{"formula": "Hg3Ru9BC2", "sg": "P-3m1, trigonal", "xc": "SevenNet-0 (machine-learned potential)", "maximum zone-centre vibrational frequency of the computational cell [cm-1]": 601.5, "ΔH_mix relative to Ru3HgC (Pm-3m) and Ru3HgB (Pm-3m) [meV atom⁻¹]": -21.69}